DFT results

Q: What does PBE0@PBE give for C substituting for N (next to 1 Ge and 2 Si) in GeSi5N8 [I-4] (1 in 16)?
A: The calculated E_gap (HOMO-LUMO) is 2.980 eV, the net spin magnetisation per cell is 1 μB and the maximum local spin moment is 0.228 μB.

Q: What does TPSS give for a substitutional In impurity at the Si site in ordered Ge0.75Si0.25 [Pmn21, no. 31] (1 in 8)?
A: The calculated E_gap (HOMO-LUMO) is 0.000 eV.

Q: What does WC give for HfSeS [P-3m1, no. 164]?
A: The calculated E_gap (HOMO-LUMO) is 0.044 eV.

Q: What does hybrid DFT (HSE06) give for Sb2Te3 [R-3m, no. 166]?
A: The calculated E_gap (HOMO-LUMO) is 0.162 eV.